r2SCAN meta-GGA gives KAg2PS4 in I-42m, no. 121 a mean electron effective mass of 0.27 m_e.

r2SCAN meta-GGA predicts that Fe3PdP4 in Pm, no. 6 has a formation energy of -0.36 eV/atom.

r2SCAN meta-GGA predicts that MgBeB14 in Imma has an energy above hull of 0.0 meV/atom, a cohesive energy of 5.91 eV/atom and a density of 2.58 g/cm³.

HSE06 hybrid DFT gives NiSbAs in P2/m a calculated band gap with spin-orbit coupling of 0.00 eV.

r2SCAN+rVV10 predicts that Rb3Ce3PaTe8 in R-3m, no. 166 has a formation energy of -1.52 eV/atom.

r2SCAN+rVV10 predicts that Cs2SrSn2Se4 in C2/m, no. 12 has a volume of 34.3 Å³/atom.

HSE06 hybrid DFT gives CsV2Cl6 in C2/m, no. 12 a sizes of the largest moments within atomic spheres (V) of 2.42 μB.

r2SCAN+rVV10 gives K7ZrP4 in Pmn21, no. 31 a site moments (Zr) of -0.05 μB.

r2SCAN meta-GGA gives Cr3Si-type Nb3Si (remark: metallic, and in good metals electrons carry most of the heat) an electronic thermal conductivity by Wiedemann Franz at 300 K of 6.5 W/(m K), a bulk over shear modulus of 2.40, a longitudinal sound speed of 6.12 km/s, a transverse sound speed of 3.17 km/s, a mean sound speed of 3.55 km/s, a Debye temperature of 414 K and a minimum lattice thermal conductivity of 1.1 W/(m K). As measured, it has a Debye temperature of 310 K (A15).

r2SCAN+rVV10 predicts that KGeAsTe3 in P21/m, no. 11 has a mean Bader basin volume (K) of 22.5 Å³, a mean Bader basin volume (Ge) of 21.3 Å³, a mean Bader basin volume (As) of 19.5 Å³ and a mean Bader basin volume (Te) of 41.7 Å³.

r2SCAN+U gives MgFe3Cr8O16 in P-4m2 an electron mass (in the ab plane) of 0.84 m_e and an electron mass (along c) of 1.7 m_e.

r2SCAN meta-GGA gives PmSmY2N4 in P2/m, no. 10 a hole mass (along b) of 0.48 m_e, a hole mass (at 4° from the normal to the bc plane) of 0.51 m_e and a hole mass (at 4° from c) of 0.52 m_e.

r2SCAN meta-GGA predicts that CaPdPt2 in R-3m, no. 166 has an electrons per atom (filled shells, Pd 4d) of 9.4, a band centre from the Fermi level (filled shells, Pd 4d) of -2.80 eV, an electrons per atom (filled shells, Pt 5d) of 9.1 and a band centre from the Fermi level (filled shells, Pt 5d) of -3.23 eV.

r2SCAN meta-GGA predicts that Sr4BiO6 in R-3c, no. 167 has a mean Bader basin volume (Sr) of 17.4 Å³, a mean Bader basin volume (Bi) of 14.5 Å³ and a mean Bader basin volume (O) of 16.3 Å³.

r2SCAN+rVV10 gives Y2GeTe4 in C2/m a field gradient Vzz (Y) of 0.46 ×10²¹ V/m², a field gradient's asymmetry (Y) of 0.45, a field gradient Vzz (Ge) of -1.26 ×10²¹ V/m², a field gradient's asymmetry (Ge) of 0.45, a quadrupole coupling size (Ge) of 5.96 MHz and a highest NQR line (Ge) of 0.976 MHz.

r2SCAN+rVV10 shifted to the HSE06 gap predicts that C14H12O5 in P-1 has a refractive index at long wavelengths of 1.79, an electronic permittivity of 3.22, a refractive index at 589 nm of 1.86, a birefringence at long wavelengths of 0.423, a birefringence at 589 nm of 0.521 and a Abbe number of 14.

r2SCAN+rVV10 gives NaPu2Te3 in Immm, no. 71 a calculated band gap of 0.00 eV.

r2SCAN+U predicts that Li2ScPuO6 in R3 has an energy above hull of 68 meV/atom and a density of 5.90 g/cm³.

r2SCAN meta-GGA predicts that NaLi3MnH6 in R-3m, no. 166 has a volume of 9.8 Å³/atom.

r2SCAN+rVV10 shifted to the HSE06 gap gives PbHgI2 in R3m, no. 160 a refractive index at 589 nm (across c) of 2.73 and a refractive index at 589 nm (along c) of 2.88.

r2SCAN meta-GGA gives TlFeHfS3 in Cmcm, no. 63 a quadrupole coupling size (Hf) of 425 MHz and a highest NQR line (Hf) of 85.0 MHz.

r2SCAN meta-GGA predicts that YAu2Sb in R3m has an interband ε2 (3 eV) of 14 and an interband ε2 (5 eV) of 6.8.

r2SCAN meta-GGA predicts that Ca3Au7Sn2Ge2 in Imm2, no. 44 has a mean Bader basin volume (Ca) of 13.8 Å³, a mean Bader basin volume (Au) of 24.3 Å³, a mean Bader basin volume (Sn) of 22.6 Å³ and a mean Bader basin volume (Ge) of 19.5 Å³.

r2SCAN+rVV10 predicts that CsRb2BiI6 in R3, no. 146 has an electrons per atom (filled shells, Cs 5p) of 6.0, a band centre from the valence band top (filled shells, Cs 5p) of -7.12 eV, an electrons per atom (filled shells, Rb 4p) of 6.0, a band centre from the valence band top (filled shells, Rb 4p) of -9.67 eV, an electrons per atom (filled shells, Bi 6s) of 2.0 and a band centre from the valence band top (filled shells, Bi 6s) of -9.75 eV.